Computed values

According to r2SCAN + T-matrix and Boltzmann transport, a substitutional Pt impurity at the C site in 3C-silicon carbide (charge +1, 1 unpaired electron, no free-carrier scattering, 1e20 defects/cm³) (remark: this method missed its lab check on dopants that give free carriers; the defect's scattering is probably a little low; leaves out scattering by the defect's spin or reorientation) has a phonon thermal conductivity kph at room temperature for a Casimir length of 20 nm of 29.0 W/mK, a phonon thermal conductivity kph at room temperature for a Casimir length of 100 nm of 61.9 W/mK and a phonon thermal conductivity kph at room temperature for a Casimir length of 1000 nm of 94.4 W/mK.

According to r2SCAN + T-matrix and Boltzmann transport, a substitutional Er impurity at the In site in indium gallium zinc oxide in R3m (ordered model, neutral, 1e20 defects/cm³) (remark: this method missed its lab check; the real, disordered material conducts heat much less well) has an in-plane (⊥ c) lattice thermal conductivity at room temperature of 24.3 W/mK and a c-axis lattice thermal conductivity κL at room temperature of 17.9 W/mK.

At the PBEsol (partly with r2SCAN force constants) + T-matrix and Boltzmann transport level, a substitutional K atom in carbon in Fd-3m (charge +1, 2 unpaired electrons, no free-carrier scattering) (remark: the same calculation in r2SCAN missed its lab check on dopants that give free carriers; leaves out scattering by the defect's spin or reorientation; from a small supercell, whose images affect the defect strongly; rough, as it relaxed to another structure than r2SCAN's; that move may be an artifact of one k-point; rough, as its distortion may be an artifact of one k-point) shows a 300 K lattice thermal conductivity at a defect density of 1E17 cm-3 of 2290 W/mK, a 300 K lattice thermal conductivity at a defect density of 1E18 cm-3 of 2120 W/mK, a lattice thermal conductivity κl (300 K, 1e19 defects/cm³) of 1420 W/mK and a lattice thermal conductivity at room temperature for a defect concentration of 1 × 10²⁰ cm⁻³ of 514 W/mK.

At the HSE06 (partly with r2SCAN force constants) + T-matrix and Boltzmann transport level, Cr on Al's site in alpha-Al2O3 in R-3c (neutral, 3 unpaired electrons, 1e20 defects/cm³, averaged over directions) (remark: the same calculation in r2SCAN missed its lab check; leaves out scattering by the defect's spin or reorientation) shows a lattice thermal conductivity κL at room temperature in the mass-only approximation for defect scattering of 35.1 W/mK and a κL (300 K, defect IFC perturbation only) of 36.5 W/mK.

According to HSE06 (partly with r2SCAN force constants) + T-matrix and Boltzmann transport, a substitutional Ge impurity at the Al site in w-aluminum nitride (charge +1, no free-carrier scattering, 1e20 defects/cm³, averaged over directions) (remark: the same calculation in r2SCAN missed its lab check on dopants that give free carriers; the defect's scattering is probably a little low) has a phonon thermal conductivity kph at room temperature for a Casimir length of 20 nm of 30.9 W/mK, a phonon thermal conductivity kph at room temperature for a Casimir length of 100 nm of 67.6 W/mK and a phonon thermal conductivity kph at room temperature for a Casimir length of 1000 nm of 119 W/mK.

According to HSE06 (partly with r2SCAN force constants) + T-matrix and Boltzmann transport, a substitutional Er impurity at the Ga site in β-gallium oxide (octahedral Ga site, neutral, averaged over directions) (remark: the same calculation in r2SCAN missed its lab check) has a 300 K lattice thermal conductivity at a defect density of 1E17 cm-3 of 16.2 W/mK, a 300 K lattice thermal conductivity at a defect density of 1E18 cm-3 of 16.2 W/mK, a lattice thermal conductivity κl (300 K, 1e19 defects/cm³) of 15.5 W/mK, a lattice thermal conductivity at room temperature for a defect concentration of 1 × 10²⁰ cm⁻³ of 12.7 W/mK and a lattice thermal conductivity κL (300 K, 1e21 defects/cm³) of 7.37 W/mK.

At the PBEsol (partly with r2SCAN force constants) + T-matrix and Boltzmann transport level, an interstitial P atom in c-boron nitride (charge +1, no free-carrier scattering, 1e20 defects/cm³) (remark: the same calculation in r2SCAN missed its lab check on dopants that give free carriers; the defect's scattering is probably a little low) shows a lattice thermal conductivity κL at room temperature with the defect modeled as a massless force-constant perturbation of 282 W/mK.

According to PBEsol (partly with r2SCAN force constants) + T-matrix and Boltzmann transport, a substitutional H impurity at the O site in wurtzite beryllium oxide (charge -1, H relaxed off the site, like an interstitial beside a vacancy, no free-carrier scattering, averaged over directions) (remark: the same calculation in r2SCAN missed its lab check on dopants that give free carriers; the defect's scattering is probably a little low) has a 300 K lattice thermal conductivity at a defect density of 1E17 cm-3 of 370 W/mK, a 300 K lattice thermal conductivity at a defect density of 1E18 cm-3 of 365 W/mK, a lattice thermal conductivity κl (300 K, 1e19 defects/cm³) of 320 W/mK, a lattice thermal conductivity at room temperature for a defect concentration of 1 × 10²⁰ cm⁻³ of 169 W/mK and a lattice thermal conductivity κL (300 K, 1e21 defects/cm³) of 56.6 W/mK.